Calculated properties

When ethanol on the clean Nb(110) surface (non-dissociative adsorption, θ = 0.81 nm⁻²) is calculated with vdW-DF2 (remark: at best metastable, as a reacted form is lower in r2SCAN+rVV10), the minimum O-Nb distance between adsorbate O and surface Nb is 2.51 Å.